Computed values

r²SCAN+rVV10 predicts that TaF5 adsorbed on bare RuAl(110) (coverage 1.00 per nm², intact) (remark: this method missed its lab check; counts from the monomer, though the vapour can be largely dimers) has an adsorption energy E_ads (negative = exothermic) of -1.74 eV.
ωB97M-V//r²SCAN+rVV10 gives Si(nPr)(OMe)3 adsorbed on hydroxylated monoclinic ZrO2(-111), with 4.5 bridging OH per nm² (intact molecule, surface coverage 0.75 nm^-2) (remark: not checked against measurements; a bond of the surface opens) an adsorption energy E_ads (negative = exothermic) of -2.47 eV.